DFT results

* amorphous InGaZnO4 of low density (5.53 g/cm³), Zn atom (bonded to 5 O; 3.93 Å from the defect) at interstitial H (charge +1; as a hydroxyl; nearest metals Zn at 2.3 Å, Ga at 2.5 Å, In at 2.6 Å, Zn at 2.8 Å and In at 2.9 Å): HSE06 on r2SCAN geometries (remark: such values missed their lab check; a learned potential made the glass) C_Q(⁶⁷Zn) 21.6 MHz
* monoclinic HfO2 (space group P21/c), Au on Hf's site, net spin 1 μB at charge 0 and 0 μB at charge -1: r2SCAN (remark: one charge is never the lowest (negative U); the host also self-traps holes; from an extrapolated curve; such barriers missed their lab check, and real ones can be far lower) E_b,p (classical, CC diagram, q = -1 before capture) 0.07 eV, activation barrier for capture of a hole at charge -1, Marcus model 0.10 eV
* β-N₄Si₃, oxygen–vacancy pair moving on the nitrogen sublattice, path: the lowest for long-range travel along one line, charge +2: r2SCAN (remark: a rival form or path lies close; the pair may not be bound; not checked against measurements) E_m(ΔV/V_0 = +1.5%, hydrostatic strain) 4.751 eV, activation energy for migration under -2% biaxial strain in the (001) plane 4.639 eV, activation energy for migration under +2% biaxial strain in the (001) plane 4.977 eV, diffusion barrier for the most favourable orientation under uniaxial [100] loading, strain +1% 4.878 eV
* hexafluorobutadiene adsorbed on amorphous SiO2 with 4.1 OH per nm², molecularly adsorbed at 0.69 per nm²: RPBE-D3//r2SCAN+rVV10 (remark: the same calculation in r2SCAN+rVV10 missed its lab check; one small patch, and a learned potential made the glass; the surface is metastable, as it has a lower form) E_ad (negative values indicate attraction to the surface) -0.52 eV
* an N vacancy near the interface of SiO2 on Si3N4, 1.8 Å into the amorphous Si3N4 from interface 1, at a site bonded to 3 Si, Fermi level at the VBM of amorphous Si3N4, against N2 molecules: HSE06 (remark: one site in one model; not checked against measurements) defect formation energy E_f for q = -1 6.70 eV
* elementary step Ti(N(CH₃)₂)(NH₂)* → Ti(NH₂)* + N(CH₃)₂* over N–Ti-terminated TiN(100): harmonic transition-state theory on r2SCAN+rVV10//rev-vdW-DF2 (remark: the same calculation in rev-vdW-DF2 missed its lab check on barriers) decadic logarithm of the forward rate coefficient in s⁻¹ at 200 °C -9.8, decadic logarithm of the forward rate coefficient in s⁻¹ at 300 °C -5.9, decadic logarithm of the forward rate coefficient in s⁻¹ at 400 °C -3.1, log10(k_rev/s⁻¹) at 300 °C, per site at unit coverages 7.8
* gaseous tris(dimethylamino)(methyl)silane (SiMe(NMe2)3), Si atom (bonded to 3 N and C), gas phase, single molecule: PBEsol ΔSCF on r2SCAN+rVV10 geometries Si 2p3/2 binding energy (referenced to the vacuum level, calibrated to one measured line) 105.98 eV, ΔBE(Si 2p3/2) vs. gas-phase SiH₄ (reference Si bonded to 4 H) -1.12 eV
* clean NiSi(010) slab (Miller indices referred to the Pnma cell with b shortest), F atom (in BF2; bonded to B; one of 2 alike) of reacted BF3 (split into BF2 (on Si) and F (on Si)), surface coverage 0.89 nm⁻²: RPBE ΔSCF on r2SCAN+rVV10 geometries (remark: not checked against measurements; the thin slab distorts; the surface is metastable, as it has a lower form; other products may be lower) F 1s CLS vs. B-bonded F in gas-phase BF₃ (WF of the adsorbate-free surface added) -3.77 eV